Q: What does PET-OMat-S (machine-learned potential) give for Pt4Ni in I4/m?
A: The energy of formation is 0.0 eV per atom.

Q: What does r2SCAN+SOC give for the neutral C interstitial in LaIrCoP2 in I-4m2, No. 119 (25-atom cell)?
A: The density of states within about 0.4 eV of the Fermi level is 0.547 states/eV per atom.

Task: estimate the rev-vdW-DF2 result for a (110) film of Sr2Ir (about 8 Å thick).
Answer: work function 3.1 eV

Task: estimate the GGA-PBEsol result for a neutral Pd vacancy in YRhPdIn in F-43m (32-atom cell).
Answer: density of states within about 0.4 eV of the Fermi level 0.599 states/eV per atom

Task: estimate the PBEsol+DMFT result for an ultrathin sheet of RhBr3 in C2/m, No. 12 (1 layer).
Answer: largest lasting moment of a d shell in the paramagnet 0.031 μB and largest instantaneous moment of a d shell 1.130 μB

Q: What does r2SCAN+rVV10 give for the (11-20) surface of CoCu2Al3 in P3m1 (5.4 Å film)?
A: The work function is 4.3 eV.

Task: estimate the DFT-LDA result for a neutral As monovacancy in Cu5SnAs in P4/mmm, No. 123 (28-atom cell).
Answer: density of states within about 0.4 eV of the Fermi level 0.288 states/eV per atom

Q: What does r2SCAN+D3(BJ) give for a sheet of Cu2MoBr6 in R-3 (1 layer)?
A: The work function is 6.0 eV.

Task: estimate the MS1 result for the (110) Hf2TaRu surface in P4/mmm, No. 123 (4.5 Å film).
Answer: calculated band gap 0.0 eV

Q: What does HSE give for the (10-10) SrPt3Si2 surface in P6_3/mmc, No. 194 (3.6 Å film)?
A: The calculated band gap is 0.0 eV.

Task: estimate the r²SCAN result for Hf2ZrCN2 in C2/m, No. 12.
Answer: lattice constant a 5.611 Å, lattice constant b 9.750 Å and lattice constant c 3.240 Å

Task: estimate the GGA-PBEsol result for HgZnSe2 in Pmn21.
Answer: shear modulus (Hill average) 19.98 GPa, Young's modulus (Hill average) 53.64 GPa, Poisson's ratio (Hill average) 0.342, longitudinal speed of sound in a polycrystal 3.473 km/s, transverse speed of sound in a polycrystal 1.700 km/s and elastic Debye temperature 193.2 K

Task: estimate the SOGGA result for Cu2B2S2TeSe in C2, No. 5.
Answer: mean electron mass 0.42 electron masses

Q: What does vdW-DF2 give for the (10-10) HfPtAl surface in P-62m, No. 189 (12.3 Å film)?
A: The work function is 4.4 eV.

Task: estimate the MACE-MPA-0 (machine-learned potential) result for Cd2OSe in I-42d, No. 122.
Answer: shear modulus (Hill average) 16.52 GPa, Young's modulus (Hill average) 45.59 GPa, elastic constant C11 74.77 GPa, elastic constant C12 53.50 GPa, elastic constant C13 58.43 GPa and elastic constant C33 79.91 GPa

Task: estimate the GGA-PBEsol result for ZrSeH2 in R3m, No. 160.
Answer: volume 12 Å³ per atom